DFT results

r²SCAN predicts that the (010) surface of Ba-In-Ga compound BaIn2Ga (space group Amm2, orthorhombic) (d_slab = 12.6 Å) has an avg. NN distance r_NN of 3.063 Å, a z_max − z_min of the slab's atomic positions of 10.85 Å and a shortest interatomic distance of 2.618 Å. SevenNet-l3i5 (machine-learned potential) predicts that scandium gallium oxide (Sc4Ga2O) (space group I4/mmm, tetragonal) (remark: without LO-TO splitting) has a highest optical phonon frequency at Γ of 468 1/cm. r²SCAN predicts that a neutral Sb vacancy (4-fold site) in LaAgSb2 (space group P4/nmm) (32-atom cell, from the pure elements) has an E_form of 2.08 eV. r²SCAN predicts that Br on the S site (Br_S) (next to 2 Sn and 1 Zr) in ZrSn3S4Se4 (space group C2/m, monoclinic) (1 out of 8) has a unit-cell parameter a of 13.04 Å, a unit-cell parameter b of 7.581 Å, a cell length c of 7.725 Å, an average of the 3 shortest interatomic distances from the doping site of 2.894 Å and a relative change in volume per atom of 1.897 %. OFR2 predicts that Ir on the Pt site (Ir_Pt) (site 3 of 4) in Mg-Ru-Pt compound Mg2RuPt9 (space group P4/mmm, tetragonal) (1 out of 18) (remark: doubtful: it includes the strain energy of another functional's geometry) has a substitutional energy of 0.69 eV. PBEsol predicts that Mo on the W site (Mo_W) in Nb-W-Rh compound Nb6WRh (space group Pm-3, cubic) (1 out of 4) has an electronic DOS in a window of about ±0.4 eV centered on the Fermi energy of 1.011 states/eV per atom. r2SCAN+D4 gives the (110) surface of ordered CuS0.5Te0.5 (space group I-42d, tetragonal) (d_slab = 7.7 Å) an electronic DOS in a window of about ±0.2 eV centered on the Fermi energy of 0.500 states/eV per atom. r2SCAN+rVV10 predicts that Ba2HfS2Se2 (space group I4/mmm, tetragonal) has a volume of 28.5 Å³ per atom.